Computed values

Task: estimate the DD-PBE0 on HSE06 geometries result for the complex formed by Ge incorporated on the Zr sublattice and Nb incorporated on the Zr sublattice in monoclinic zirconium(IV) oxide (space group P2_1/c, monoclinic) (charge 0, spin 1/2, about C1 symmetry, nucleus: Zr with 7 O at 2.05 to 2.28 Å, 3.65 Å from the atom with the most spin) (remark: hardly checked against measurements for such a metal; this charge is never the stable one; the isotropic part lacks core polarization).
Answer: ⁹¹Zr anisotropic hyperfine coupling constant b (A∥ = a + 2b) -1.46 MHz